{"formula": "hafnium oxide (HfO2)", "sg": "Pca2_1", "case": "La on the Hf site, charge +2, spin 3/2, about C1 symmetry, nucleus: O with 2 Hf at 2.09 to 2.10 Å, 1 O at 2.26 Å and 1 La at 2.44 Å, 4.39 Å from the atom with the most spin", "xc": "r²SCAN on HSE06 geometries", "remark": "a lower, rearranged state exists; the ground state is unsure; the defect's images may have set the spin's place; the electron may be partly the host's own; in a test radical the isotropic part was over 25% off the all-electron value", "a_iso(¹⁷O) [MHz]": -24.8, "¹⁷O dipolar hyperfine coupling T (A∥ = a_iso + 2T) [MHz]": -22.5}
{"formula": "corundum (Al2O3)", "case": "La-C pair (La_Al–C_Al), charge -2, spin 1/2, about C1 symmetry, nucleus: O with 1 C at 1.41 Å, 2 Al at 1.87 to 1.91 Å and 1 La at 2.19 Å, 1.41 Å from the atom with the most spin", "xc": "DFT-HSE06", "a_iso(¹⁷O) [MHz]": -10.5, "¹⁷O dipolar hyperfine coupling T (A∥ = a_iso + 2T) [MHz]": -9.82, "¹⁷O quadrupole coupling constant [MHz]": -7.31, "EFG asymmetry (Vxx − Vyy)/Vzz": 0.62, "net spin within the atom's Voronoi cell [electrons]": 0.057, "s-orbital spin population in the atom's PAW sphere [electrons]": 0.001}
{"formula": "monoclinic ZrO2", "case": "Ga on the Zr site, charge 0, spin 1/2, about C1 symmetry, nucleus: O with 3 Zr at 2.03 to 2.18 Å, 2.93 Å from the atom with the most spin", "xc": "r²SCAN on HSE06 geometries", "remark": "a lower, rearranged state exists; in a test radical the isotropic part was over 25% off the all-electron value", "a_iso(¹⁷O) [MHz]": -5.80, "¹⁷O dipolar hyperfine coupling T (A∥ = a_iso + 2T) [MHz]": -5.87}